Calculated properties

trinickel silicide (Pm3̄m, no. 221), dissolved Ru, rich limits from the elemental reference phases or the onset of spontaneous vacancy formation, neglecting secondary compound phases; r2SCAN (remark: this method missed its lab check; this route is in doubt); equilibrium activation energy of diffusion by Ni vacancies, from its most stable site (Ni-rich) 2.66 eV; equilibrium activation energy of diffusion by Ni vacancies, from its most stable site (Si-rich) 2.08 eV